crystal & space group & case & theory & energy difference ΔE with respect to the unstrained lattice [meV per atom] & uniaxial stress σ (positive in tension) [GPa] \\
\hline
monoclinic CuAlCl$_2$Br$_2$ & Cm & ε_[010] = -2%, uniaxial & LDA & 2.389 & -1.762 \\